Simulation summary

CH<sub>3</sub> on the Si-terminated tetragonal MoSi<sub>2</sub>(112) surface at an initial O coverage of 12.1 atoms/nm² (1.24 nm² cell) was studied in rev-vdW-DF2 (remark: the surface itself rearranges; the layer rearranges into a higher form than its reference, and a lower one may exist; the layer has a lower arrangement that the search missed; may include a further rebuilding of the surface), where its Bader net charge Q<sub>ads</sub> equals -0.65 e, its work function change upon adsorption, ΔΦ equals -0.53 eV and its upper end of the adsorbate's harmonic vibrational spectrum equals 3034 cm^-1.
The 24 Zn atoms in amorphous Ga-Zn-O with Ga:Zn = 2:1 (defect-free, quenched sample 5) was studied in DFT-r2SCAN (remark: such values missed their lab check; a learned potential made the glass), where its mean absolute C_Q(⁶⁷Zn) (all sites) equals 23.5 MHz, its site-averaged magnitude of the ⁶⁷Zn NMR quadrupolar coupling C_Q (20 sites with 4 O in the first coordination shell) equals 23.5 MHz and its site-averaged magnitude of the ⁶⁷Zn NMR quadrupolar coupling C_Q (3 sites with 5 O in the first coordination shell) equals 23.3 MHz.